DFT results

## Ag2CuSn(010) surface in P21/m, 9.1 Å film
PET-MAD-S 1.6 (machine-learned potential) results
γ_surf: 0.80 J/m²

## tetragonal HfO2(100) surface, 7.2 Å film
DFT (PBE) results
γ_surf: 0.94 J/m²

## Si2CGe(11-20) surface in R3m, 10.1 Å film
RPBE results
remark: doubtful: it includes the strain energy of another functional's geometry
γ_surf: 0.09 J/m²

## BaBiO2Br(100) surface in I4mm, 4.1 Å film
DFT (PBEsol) results
γ_surf: 0.42 J/m²

## LuF3(10-10) surface in P-3m1, 6.7 Å film
revPBE results
remark: doubtful: it includes the strain energy of another functional's geometry
γ_surf: 0.11 J/m²

## Ge2N2O(010) surface in Cc, 5.4 Å film
DFT (PBE) results
remark: doubtful: it includes the strain energy of another functional's geometry
γ_surf: 1.09 J/m²

## ZrNb3 in Cmmm, (010) surface, 9.6 Å film
ADP (force field) results
γ_surf: 1.27 J/m²

## ZrTiC2 in Pmmn, (010) surface, 9.0 Å film
PET-OMAD-S (machine-learned potential) results
γ_surf: 1.79 J/m²